First-principles data

Formula & Symmetry & Functional & Result & lab value \\
\hline
MoW$_2$O$_9$ & Cmmm & PET-OMAD-S (machine-learned potential) & Hill shear modulus 108.0 GPa; aggregate Young's modulus Y (VRH) 268.2 GPa & - \\
3R-WS2 & R3m & SCAN & calculated smallest valence-to-conduction band gap at the same k-point 1.931 eV & smallest direct gap = 2.06 eV (3R, 77 K, A exciton transition energy, exciton binding not added) \\